{"compound": "bare TiN(100)", "system": "surface Ti atom (bonded to 5 N, and to C of the adsorbate; 0.1 Å above the adsorbate-free surface's top heavy atom) beside intact adsorbed W(CO)6, coverage 0.86 per nm²", "method": "PBEsol ΔSCF on r2SCAN+rVV10 geometries", "remark": "its lab check passed, but had no case like this", "Ti 2p3/2 core-level shift with respect to the substrate line [eV]": -0.07}
{"compound": "pristine (001) facet of C54-type TiSi2", "system": "surface Ti atom (bonded to 8 Si, and to N of the adsorbate; 0.1 Å above the adsorbate-free surface's top heavy atom) beside intact adsorbed NMe3, adsorbed at an areal density of 0.64/nm²", "method": "PBEsol ΔSCF on r2SCAN+rVV10 geometries", "remark": "its lab check passed, but had no case like this; the thin slab distorts; the surface is metastable, as it has a lower form", "Ti 2p3/2 core-level shift with respect to the substrate line [eV]": 0.69}
{"compound": "bare r-TiO2(110) (rutile phase)", "system": "surface Ti atom (bonded to 5 O, and to Cl of the adsorbate; 1.4 Å below the adsorbate-free surface's top heavy atom; one of 2 alike) beside the adsorbed product of the step MoO2Cl2 → MoO2Cl* + Cl*, adsorbed at an areal density of 0.87/nm²", "method": "HSE06 ΔSCF on r2SCAN+rVV10 geometries", "remark": "its lab check passed, but had no case like this; the product may have lower forms; less sure, as electrons probably drifted into a level that the hole pulls down; less sure for a transition metal in a compound", "Ti 2p3/2 core-level shift with respect to the substrate line [eV]": 0.11}
{"compound": "amorphous SiO2 surface at a coverage of 4.1 OH per nm²", "system": "Ti atom (bonded to 4 F, and to 2 O of the surface) of intact adsorbed TiF4, adsorbed at an areal density of 0.69/nm²", "method": "r2SCAN ΔSCF on r2SCAN+rVV10 geometries", "remark": "not checked against measurements; one small patch, and a learned potential made the glass; the surface is metastable, as it has a lower form; less sure, as electrons probably drifted into a level that the hole pulls down; less sure for a transition metal in a compound", "Ti 2p3/2 XPS peak shift in binding energy, referenced to Ti with 4 bonded F neighbours in TiF4 vapour [eV]": -1.86, "Ti 2p3/2 BE shift due to final-state effects, referenced to Ti with 4 bonded F neighbors in TiF4 vapor [eV]": -1.38}
{"compound": "amorphous Al2O3 surface at a coverage of 7.2 OH per nm²", "system": "Ti atom (bonded to 4 Cl, and to 2 O of the surface) of intact adsorbed TiCl4, adsorbed at an areal density of 0.90/nm²", "method": "r2SCAN ΔSCF on r2SCAN+rVV10 geometries", "remark": "not checked against measurements; one small patch, and a learned potential made the glass; the surface is metastable, as it has a lower form; less sure, as electrons probably drifted into a level that the hole pulls down; less sure for a transition metal in a compound", "Ti 2p3/2 XPS peak shift in binding energy, referenced to Ti with 4 bonded Cl neighbours in TiCl4 vapour [eV]": -1.71, "Ti 2p3/2 BE shift due to final-state effects, referenced to Ti with 4 bonded Cl neighbors in TiCl4 vapor [eV]": -1.30}